Calculated properties

- ferroelectric o-phase (Pca21) Hf0.5Zr0.5O2 (001) layer between two grounded Ti-terminated TiN (111) contacts, 8 cation planes thick, ordered alloy, rock-salt TiN strained to fit the film, abrupt single-domain model, polarization counted from cubic fluorite, with Zr in place of all the outermost cations at its top interface, polarized away from the top interface: RPBE on r²SCAN+rVV10 geometries (remark: the same calculation in HSE06 missed its lab check; the film became distorted at an interface) electron barrier (interface that the polarization points away from) 0.88 eV, electron barrier (interface that the polarization points toward) 0.32 eV, hole barrier (interface that the polarization points away from) 3.24 eV, hole barrier (interface that the polarization points toward) 3.81 eV
- parallel-plate capacitor of wurtzite-type Al0.67Sc0.33N(0001) with both Mo(110) plates grounded, 8 cation planes thick, ordered alloy with zigzag chains of the rarer cation, bcc Mo strained to fit the film, abrupt single-domain model, with W in place of the metal of the electrode's first plane at its top interface, polarized away from the top interface: RPBE on r²SCAN+rVV10 geometries (remark: the same calculation in HSE06 missed its lab check) electron barrier (interface that the polarization points away from) 0.87 eV, electron barrier (interface that the polarization points toward) 1.28 eV, hole barrier (interface that the polarization points away from) 2.12 eV, hole barrier (interface that the polarization points toward) 1.72 eV
- a shorted capacitor of polar (Pca21) Hf0.5Zr0.5O2 (111) between Pt(111) electrodes, 6 cation planes thick, ordered alloy, fcc Pt strained to fit the film, abrupt single-domain model, polarization counted from cubic fluorite, with W in place of all the outermost cations and 1 O added for each outermost cation at its top interface, polarized toward the top interface: r²SCAN+rVV10 (remark: the same calculation in HSE06 missed its lab check; an electrode reconstructed; the film became distorted at an interface) electron barrier (interface that the polarization points away from) 2.32 eV, electron barrier (interface that the polarization points toward) 1.82 eV, hole barrier (interface that the polarization points away from) 2.35 eV, hole barrier (interface that the polarization points toward) 2.85 eV